First-principles data

formula & space group & method & result \\
\hline
Ga9Au11ZnSb9 & P31m & r2SCAN meta-GGA & a-axis lattice constant 7.641 angstrom; unit-cell edge length c 13.08 angstrom \\
Zn2RuY & I4/mmm & r2SCAN meta-GGA & a-axis lattice constant 4.042 angstrom; unit-cell edge length c 8.192 angstrom; ρ_calc 7.957 g/cm³; average nearest-neighbor distance ⟨dNN⟩ 2.858 angstrom; shortest interatomic distance 2.858 angstrom \\